Ti3C in Immm / r2SCAN / E_form: -0.5 eV atom⁻¹
HfNiGe2 in P4/nmm, neutral hafnium antisite on the nickel site, 32-atom host supercell / r2SCAN / mean radial displacement of the defect's first coordination shell (positive outward): 0.094 Å / maximum host-atom displacement: 0.244 Å
HfTi4N5 in I4/mmm, bismuth at the hafnium position, on 1 of 5 sublattice sites / LDA (remark: doubtful: it includes the strain energy of another functional's geometry) / substitution energy: 9.5 eV
Ni4Zn in I4/m, (100)-oriented surface, film thickness 8.3 Å / optPBE-vdW / vacuum work function: 4.7 eV
Ag3Ga2AlSe6 in I-4, germanium at the gallium position (site 2 of 3), on 1 of 4 sublattice sites / PBEsol+D3 (remark: doubtful) / total spin magnetic moment of the cell: 0.223 μ_B / largest local spin magnetic moment μ_spin: 0.036 μ_B
Zr3Rh2PdAl2In in Amm2 / r2SCAN / calculated density: 7.776 g/cm3 / average distance from each atom to its closest neighbor: 2.665 Å / cell parameter a: 3.436 Å / lattice parameter b: 12.62 Å / unit-cell edge length c: 7.433 Å / mean interatomic distance between aluminum and its 4 nearest neighbouring atoms: 2.623 Å
Zr2TiSnTe8 in P2/m, free-standing 2D crystal, number of layers: 1 / rVV10 / N(E) within ~0.2 eV of E_F: 0.348 states/eV per atom
MgSc3N in Pm-3m, neutral nitrogen-site vacancy, 35-atom cell, chemical potentials of the pure elements / LDA (remark: doubtful: it includes the strain energy of another functional's geometry) / defect formation energy: 4.9 eV
Ga2Al3N3P2 in R3m / r2SCAN / N(E) within ~0.4 eV of E_F: 0.058 states/eV per atom
Zr2Ta2WC5 in C2/m, neutral zirconium-site vacancy, 30-atom host supercell / r2SCAN / N(E) within ~0.4 eV of E_F: 0.282 states/eV per atom
Sr4CaCdN2Bi2 in P4/mmm / PBEsol / mean atomic volume: 25 Å^3/atom
Ga2B5N6As in Cm, neutral nitrogen-site vacancy (site 4 of 6), 42-atom host supercell / r2SCAN / mean radial displacement of the defect's first coordination shell (positive outward): -0.369 Å / maximum host-atom displacement: 1.602 Å
Pt3NiAl5 in P3m1 / PBEsol (remark: without LO-TO splitting) / highest Γ-point phonon frequency: 310 cm-1
NiAs-type TiSe in P63/mmc / BEEF-vdW / N(E) within ~0.4 eV of E_F: 0.727 states/eV per atom
CsLiI2 in P4/nmm / r2SCAN / mean atomic volume: 42 Å^3/atom
CsLaTe2 in R3m, (11-20) surface, 4.7 Å film / SG4 / conduction band minimum below the vacuum level: 2.4 eV
Ga7As5Sb2 in P1 / HSE06 / cell parameter a: 4.113 Å / lattice parameter b: 7.112 Å / unit-cell edge length c: 12.34 Å
Li3SmBi2 in P-3m1, (10-10)-oriented surface, film thickness 4.1 Å / PBEsol / surface energy per unit area: 0.8 J m⁻²
Mo2CoNi in I4/mmm, neutral B interstitial, 32-atom cell, from the pure elements / r2SCAN+rVV10 (remark: doubtful: it includes the strain energy of another functional's geometry) / defect formation energy: 0.2 eV
Pd3Sn in I4/mmm / r2SCAN / cell parameter a: 4.098 Å / unit-cell edge length c: 7.623 Å / calculated density: 11.36 g/cm3 / average distance from each atom to its closest neighbor: 2.798 Å / shortest interatomic distance: 2.798 Å
SnSiGe2 in Pmc21, (010)-oriented surface, H-terminated 21.3 Å slab / vdW-DF2 / conduction band minimum below the vacuum level: 4.1 eV
BaScB2O6 in R-3, carbon at the boron position, on 1 of 8 sublattice sites / r2SCAN (remark: doubtful) / substitution energy: 0.5 eV
D019 WIr3, palladium at the tungsten position, on 1 of 6 sublattice sites / MACE-MPA-0 (machine-learned potential) / substitution energy: 1.9 eV
Ni6Zn2Ge in P-62m, neutral germanium antisite on the nickel site (12-fold site), 27-atom cell, chemical potentials of the pure elements / LDA (remark: doubtful: it includes the strain energy of another functional's geometry) / defect formation energy: 0.2 eV